r2SCAN ΔSCF run on amorphous InGaZnO4 with a low mass density of 4.75 g cm⁻³, O atom (of a hydroxyl; neighbours Ga at 1.85 Å (which has 4 O), In at 2.22 Å (5 O); H at 0.983 Å; 0.98 Å from the defect) at interstitial H (charge -1; as a hydroxyl; nearest metals Ga at 2.3 Å, In at 2.6 Å, Zn at 3.0 Å, Ga at 3.1 Å and In at 3.1 Å) (remark: a learned potential made the glass; metals trap two of the electrons, and in HSE06 such forms are almost never as stable as charge +1; without the cell's charged background, about 0.2 eV higher per unit of positive charge) finished: core-level O 1s binding-energy shift (relative to its element's mean in the defect-free film) = 1.02 eV